When a surface Rh atom (bonded to 9 Rh; level with the surface's top heavy atom; one of 16 alike) of bare Rh(111) is calculated with PBEsol ΔSCF on r2SCAN+rVV10 geometries, the Rh 3d5/2 XPS peak position on a Fermi-referenced binding-energy scale calibrated with one measured line is 306.78 eV and the ΔBE(Rh 3d5/2) vs. the substrate peak is -0.44 eV.